Computed values

Q: What does r²SCAN give for an O atom (bonded to 4 Zn; 2.70 Å from the defect) at an O vacancy holding one H (charge +1; as H on metal; the missing O was bonded to 1 Ga and 3 Zn; nearest metals Ga at 1.7 Å, Zn at 2.2 Å, Zn at 2.3 Å, Zn at 2.6 Å and Zn at 3.4 Å) in a-Ga-Zn-O (cation ratio Ga:Zn = 1:2) (remark: such values missed their lab check; a learned potential made the glass)?
A: The quadrupole coupling C_Q of ¹⁷O is 1.27 MHz and the field-gradient asymmetry η is 0.85.

Q: What does RPBE on r2SCAN geometries give for a recoiling N atom in Si2N2O (sinoite structure, axes c < b < a, bonded to 3 Si, 200-atom cell at 0 K, kicked along [-0.82 0.89 1], 38° from pointing at a bonded neighbour, on a line that passes 1.0 Å from the O atom 2.5 Å ahead, one trajectory after a recoil of 20.6 eV) (remark: not checked against measurements)?
A: The energy stored in the relaxed damage is 9.63 eV.

Task: estimate the LAK on r2SCAN geometries result for a Zn atom (bonded to 4 O; 3.73 Å from the defect) at interstitial H (charge -1; as H on metal; nearest metals Zn at 1.6 Å, Zn at 1.8 Å, Zn at 2.2 Å, Zn at 3.3 Å and Zn at 3.3 Å) in a-In-Zn-O (cation ratio In:Zn = 1:5) (remark: such values missed their lab check; a learned potential made the glass; usually not the lowest form at this charge; includes a lasting rearrangement of the glass; the sign means little, as η is near 1).
Answer: quadrupole coupling C_Q of ⁶⁷Zn -18.4 MHz

Task: estimate the r2SCAN+rVV10 on r2SCAN geometries result for an Ga atom inserted into amorphous Y2O3 (+1 charge state, Fermi level at the middle of the gap, averaged over supercells using the most stable site in each) (remark: not checked against measurements; a learned potential made the glass; the glass settled further in some cells).
Answer: solution energy (against bulk Ga) -0.08 eV and solution energy (against a free Ga atom) -3.11 eV

Q: What does harmonic transition-state theory on optB88-vdW//rev-vdW-DF2 give for the reaction Al(C2H5)3* → Al(C2H5)2* + C2H5* on Al/Co-terminated CoAl(110) precovered with 4.4 C2H5 per nm² (supercell area of 0.91 nm²) (remark: the same calculation in rev-vdW-DF2 missed its lab check on clean surfaces' barriers; the layer rearranges into a higher form than its reference, and a lower one may exist; getting through the layer probably has a higher barrier; may be too fast, as any rise to the separated fragments isn't counted)?
A: The log10 of the reaction probability per collision from the gas (300 °C, if the layer doesn't block it) is -5.3.

Q: What does HSE06 ΔSCF give for an O atom (bonded to 2 Si at 1.62 to 1.64 Å with an angle of 167°; 5.4 Å from the defect's centre; 0.5 Å into the amorphous Si4O5N2 from the interface) at an N vacancy (charge 0; spin moment 1 μB; 1.6 Å into the amorphous Si4O5N2 from the interface) in a stack of Si4O5N2 film on the Si(001) substrate (remark: atoms' shifts narrowly missed their lab check; one small model of the interface; the mean of any spin-split line; the carrier is trapped on other atoms nearby)?
A: The core-level O 1s binding-energy shift (relative to the mean line inside the amorphous Si4O5N2 without the defect) is -0.94 eV.

Q: What does TASK give for Ga vacancy near the pseudomorphic Al0.25Ga0.75N/GaN(0001) interface (interface 2: N-polar GaN(000-1) in contact with Al0.25Ga0.75N, site 6.1 Å into Al0.25Ga0.75N with 4 N neighbours) (remark: one site in one model; one charge is only metastable; the defect moves or rebonds away from this site; includes a wider rearrangement of the stack; not converged with the cell's size; the same calculation in HSE06 missed its lab check)?
A: The transition level above valence band of GaN (+4/+3) is -0.58 eV and the transition level above valence band of GaN (+3/0) is -0.02 eV.

Q: What does optB88-vdW on rev-vdW-DF2 geometries give for an ordered monolayer of the alcohol C8H18O (R-OH → RO* + ½ H2, R = octyl) on bare Ag(111) surface (coverage 3.97 molecules nm⁻², 2 per surface cell) (remark: not checked against measurements; noisy by about 0.05 eV)?
A: The work function of the uncoated surface is 4.80 eV.

Task: estimate the r2SCAN+rVV10 result for a free-standing ZrO2 slab (parent phase: polar orthorhombic Pca21, orientation: (001), cation layers: 6) (polar c axis, 1 × 2 in-plane cell, 2 OH⁻/H⁺ pairs (OH⁻ added to the positive face, H⁺ to the negative face), Sn_Zr doping at 1 per 53 Å² cell, dopants in the middle layers) (remark: not checked against measurements).
Answer: solution energy (taking up rutile SnO2 and giving off monoclinic ZrO2) 0.412 eV per Sn

Task: estimate the PBEsol on HSE06 geometries result for a Si dangling bond (backed by two Si and one Ge, a model of the Pb1 centre) (charge 0; spin moment 1 μB; 1.0 Å into the Si0.5Ge0.5 from the interface; nearest its centre are Si at 0.0 Å, Si at 2.3 Å and Si at 2.3 Å) in a stack of SiO2 on Si0.5Ge0.5(001) strained to Si (remark: atoms' shifts narrowly missed their lab check; one small model of the interface; the alloy is an ordered stand-in).
Answer: initial-state Si 2p binding-energy shift caused by the defect (one atom 4.0 Å from the defect's centre) 0.00 eV and initial-state Ge 2p binding-energy shift caused by the defect (one atom 4.0 Å from the defect's centre) -0.01 eV

Task: estimate the HSE06 result for W on Hf's site in HfO2 [Pca21] (charge -1, spin 3/2, about C1 symmetry, nucleus: O with 3 Hf at 2.10 to 2.23 Å and 1 W at 2.23 Å, 2.23 Å from the atom with the most spin) (remark: the electron may be partly the host's own).
Answer: isotropic ¹⁷O hyperfine coupling a -4.45 MHz, axial ¹⁷O hyperfine coupling b (A∥ = a + 2b) 1.38 MHz, quadrupole coupling eQVzz/h of ¹⁷O -1.73 MHz, field-gradient asymmetry η 0.42, net spin on the atom (in its Voronoi cell) 0.071 electrons and net s spin on the atom (in its PAW sphere) 0.001 electrons

Q: What does r²SCAN give for O replacing F (O_F) in α-CaF2 (total magnetic moment 1 μB for q = +2 and 0 μB for q = +1) (remark: one charge would lose its carrier to a band; from an extrapolated curve; such values missed their lab check)?
A: The relaxation energy (charge +2, from the geometry of charge +1) is 2.04 eV and the Huang Rhys factor (charge +2, from the geometry of charge +1) is 64.

Task: estimate the rev-vdW-DF2 result for SiH3SiH2 on the Si-terminated (10-12) surface of NbSi2 precovered with 9.1 Cl/nm² (supercell area of 1.53 nm²) (remark: this method missed its lab check on clean surfaces; the surface itself rearranges; the layer rearranges into a higher form than its reference, and a lower one may exist; an adsorbed state may be short-lived; the layer has a lower arrangement that the search missed; the search may have missed a lower arrangement of the layer; may include a further rebuilding of the surface; the clean surface was searched harder than the layer).
Answer: change in adsorption energy from the clean surface (positive if weaker) 1.43 eV

Q: What does r2SCAN+rVV10 give for a 6-atom indium cluster supported on monolayer PtSe2 in the 1T phase (minimum-energy surface-parallel geometry)?
A: The shortest In-In distance within the cluster is 2.91 Å, the shortest distance to a surface Se atom is 2.84 Å, the net Bader charge on the cluster is 1.50 e, the net Hirshfeld spin moment on the cluster is 0.2 μB and the adhesion energy against the free cluster frozen in this shape (positive if bound) is 3.81 eV.

Q: What does r2SCAN on HSE06 geometries give for a complex of F replacing O and Sr replacing Hf (F_O–Sr_Hf) in HfO4Zr [No. 7] (polar orthorhombic phase, Hf and Zr in alternate (001) planes, charge 0, spin 1/2, on the O site with 2 Hf and 1 Zr at a mean 2.11 Å, about C1 symmetry, nucleus: Zr with 7 O at 2.06 to 2.21 Å, 3.18 Å from the atom with the most spin) (remark: this charge is never the stable one; the defect's images may have set the spin's place; the isotropic part is numerically unsure by about 3 MHz; the isotropic part lacks core polarization; in a test radical the isotropic part was over 25% off the all-electron value)?
A: The isotropic ⁹¹Zr hyperfine coupling a is 5.73 MHz.

Task: estimate the DD-PBE0 on HSE06 geometries result for a complex of C replacing Al and Si replacing Al (C_Al–Si_Al) in α-Al2O3 [No. 167] (charge -1, spin 1/2, about C1 symmetry, nucleus: O with 1 C at 1.43 Å and 3 Al at 1.92 to 2.07 Å, 1.43 Å from the atom with the most spin).
Answer: isotropic ¹⁷O hyperfine coupling a -18.1 MHz, axial ¹⁷O hyperfine coupling b (A∥ = a + 2b) -11.2 MHz, quadrupole coupling eQVzz/h of ¹⁷O -7.96 MHz and net spin on the atom (in its Voronoi cell) 0.055 electrons

Q: What does r2SCAN+rVV10//rev-vdW-DF2 give for gaseous CdC14H28N2S4 in the saturated vapor over solid Cd2(C7H14NS2)4 (C7H14NS2 has SMILES CC(C)N(C(=S)[S-])C(C)C) (crystal of discrete molecules packed in P21/c, 2 f.u. in the primitive cell) (remark: the same calculation in rev-vdW-DF2 missed its lab check on differences between like compounds; melting and decomposition are ignored)?
A: The mole fraction (at the temperature where the vapor pressure is 1 Torr) is 1.

Q: What does r2SCAN ΔSCF on r2SCAN+rVV10 geometries give for a C atom (bonded to 3 H and C) of intact adsorbed Si(nPr)Cl3 on hydroxylated anatase TiO2(001), with 4.7 terminal OH per nm² (coverage 0.78 per nm²) (remark: not checked against measurements; the real surface's full reconstruction is left out)?
A: The core-level C 1s binding-energy shift (relative to C bonded to 3 H and C in gaseous Si(nPr)Cl3) is -1.00 eV, the initial-state part of the C 1s shift (relative to C bonded to 3 H and C in gaseous Si(nPr)Cl3) is -0.03 eV and the final-state (screening) part of the C 1s shift (relative to C bonded to 3 H and C in gaseous Si(nPr)Cl3) is -0.97 eV.

Task: estimate the PBEsol ΔSCF on r2SCAN+rVV10 geometries result for an N atom (in C9H17N2Zr; bonded to 2 C and Zr; one of 2 alike) of the adsorbed product of the step O-H* + ZrCp(NMe2)3 → O-Zr(C5H5)(NMe2)2* + HNMe2 on amorphous Ta2O5 with 4.7 OH groups/nm² (adsorbate coverage of 0.79 per nm²) (remark: not checked against measurements; one small patch, and a learned potential made the glass; the surface is metastable, as it has a lower form; the product may have lower forms).
Answer: core-level N 1s binding-energy shift (relative to N bonded to 2 C and Zr in gaseous ZrCp(NMe2)3, a mean over 3 such atoms) -0.17 eV

Q: What does CCSD(T)//ωB97X-D3(BJ) give for gaseous GeMe(OMe)2 (name: dimethoxo(methyl)germanium) (remark: not checked against measurements)?
A: The vertical ionization energy is 7.80 eV, the adiabatic ionization energy is 6.53 eV, the vertical electron affinity is 1.25 eV, the adiabatic electron affinity is 2.03 eV and the anion vertical detachment energy is 2.71 eV.

Task: estimate the HISS result for a vacancy of S in zinc-blende ZnS [F-43m] (net spin 1 μB at charge +1 and 0 μB at charge 0) (remark: one charge is never the lowest (negative U); one vibration describes it poorly; such values missed their lab check).
Answer: Huang Rhys factor (charge +1, from the geometry of charge 0) 140, effective phonon energy (charge +1, along the +1/0 configuration coordinate) 10 meV, Huang Rhys factor (charge 0, from the geometry of charge +1) 89, effective phonon energy (charge 0, along the +1/0 configuration coordinate) 14 meV and emission width at 0 K (electron capture at charge +1) 0.25 eV

Q: What does r2SCAN on r2SCAN+rVV10 geometries give for one Ar atom in a-La2Si2O7 (remark: not checked against measurements; a learned potential made the glass; in some cells one of the path's saddles is unconfirmed, so the barrier may be too low, or what the saddle joins is unconfirmed, or the top is approximate, as no saddle converged)?
A: The barrier to permeation (highest point of the easiest path through the glass, relative to the free gas, median over 5 cells) is 3.04 eV and the barrier to diffusion (highest point of the easiest path through the glass, relative to the lowest site, median over 5 cells) is 2.42 eV.

Q: What does ωB97X-D3(BJ) give for the vapor-phase oxidative addition (OA) step RhH(PF3)3 + SiH2Cl2 → RhH2(SiHCl2)(PF3)3?
A: The Hirshfeld charge on the Rh in the product is 0.03 e.

Task: estimate the rev-vdW-DF2 result for AlH(CH3)2 adsorbed on the CH2CHCH2-precovered (3.2 nm⁻²), Al/Ni-terminated NiAl(110) surface (supercell area of 0.94 nm²).
Answer: net Bader charge on the adsorbate 0.11 e, work function change on adsorption 0.29 eV and highest harmonic wavenumber of the adsorbate 2992 cm-1